A surface Hf atom (bonded to 5 O, and to F of the adsorbate; 0.9 Å below the adsorbate-free surface's top heavy atom; Hf-O 2.01 to 2.19 Å, Hf-adsorbate F 2.12 Å) beside reacted hexafluorobutadiene (split into C4F4 (on Hf and O) and 2 × F (on Hf)) on bare monoclinic HfO2(001) (coverage 0.95 per nm²) was studied in r²SCAN ΔSCF on r²SCAN+rVV10 geometries (remark: its lab check passed, but had no case like this; the surface is metastable, as it has a lower form; its calibration, in a metal, may not carry over; other products may be lower; less sure for a transition metal in a compound), where its core-level Hf 4f7/2 binding energy (from the vacuum level of the adsorbate-free surface, calibrated to one measured line) equals 21.80 eV.